Computed values

- trigonal ScMg2Zn3 (P-3m1): DFT-r2SCAN shear modulus 37.9 GPa, elastic modulus (E) 95.6 GPa, Poisson's ratio ν 0.26, mass density 4.59 g/cm3, bulk modulus 66.9 GPa, universal anisotropy index A^U 2.5
- AlOF (Pnma): r2SCAN shifted to the HSE06 gap E_onset (direct absorption, α = 1/μm) 8.18 eV, calculated blueshift of the absorption onset from the bandgap 0.73 eV, E_onset (direct absorption, α = 10/μm) 8.86 eV, direct optical absorption coefficient α at λ = 589 nm 0.00 per μm, theoretical maximum power conversion efficiency of a 0.5 μm thick solar cell from direct absorption 0.0 %
- monoclinic LaMgMnSnO6 (Pc): r2SCAN+U shear modulus 69.1 GPa, elastic modulus (E) 179 GPa, Poisson's ratio ν 0.29, mass density 6.00 g/cm3, bulk modulus 138 GPa, universal anisotropy index A^U 0.34
- trigonal YAgSe2 (P-3m1): r2SCAN with spin–orbit coupling spin splitting of the valence band 0.00 meV, linear spin-splitting coefficient for holes 0.00 eV Å, conduction band spin-splitting energy 0.00 meV, conduction-band spin-splitting coefficient α 0.00 eV Å
- orthorhombic Ca3LaS4 (Cmmm): DFT-r2SCAN real part of the dielectric function at 633 nm 2.2, dielectric loss factor ε″ at 633 nm wavelength 1.0
- triclinic Zr2Te4O11Cl2 (P-1): r2SCAN+rVV10 E_above_hull 0.0 meV atom⁻¹, cohesive energy per atom 4.91 eV per atom, mass density 4.89 g/cm3, ΔEf with SOC -1.951 eV per atom
- tetragonal PdInGa5 (P4/mmm): DFT-r2SCAN density of states at the Fermi level 0.41 per eV per atom
- C12H32Cl2CuN4O8 (P-1): r2SCAN+rVV10 principal EFG component Vzz at the Cu site -2.89 ×10²¹ V/m², Cu quadrupolar asymmetry parameter ηQ 0.87, magnitude of the Cu quadrupole coupling constant 15.4 MHz, max. NQR freq. (Cu) 8.59 MHz, principal EFG component Vzz at the Cl site -0.21 ×10²¹ V/m², Cl quadrupolar asymmetry parameter ηQ 0.75
- orthorhombic Ca2Au2Hg3 (Cmmm): DFT-r2SCAN density of states at the Fermi level 0.35 per eV per atom
- orthorhombic Ir4Cu2B3 (Amm2): DFT-r2SCAN real part of the dielectric function at 633 nm 5.5, dielectric loss factor ε″ at 633 nm wavelength 17
- tetragonal Ca3YZn4 (P4/mmm): DFT-r2SCAN distance between the nearest yttrium and zinc atoms 3.06 Å, distance between the nearest calcium and zinc atoms 3.14 Å
- Ta2WSe2S4 (P3m1): r2SCAN+rVV10 Ta spin moment magnitude (with SOC) 0.27 μB, total ms (with SOC) 1.21 μB per formula unit
- AgBSe2 (C2/m): r2SCAN+rVV10 elastic modulus c46 -2.4 GPa
- monoclinic Ba4SiBr4 (C2/m): r2SCAN+rVV10 me* 0.56 m₀
- Y2Au4Al (R-3m): DFT-r2SCAN intensity reflection coefficient at 450 nm 44 %, intensity reflection coefficient at 550 nm 50 %, intensity reflection coefficient at 633 nm 53 %, intensity reflection coefficient at 650 nm 54 %
- C6H18Cl2N18NiO4 (P3): r2SCAN+rVV10 elastic modulus c11 28.9 GPa, elastic modulus c12 20.7 GPa, elastic modulus c13 19.6 GPa, elastic modulus c33 43.2 GPa, elastic modulus c44 12.5 GPa, elastic modulus c14 -1.4 GPa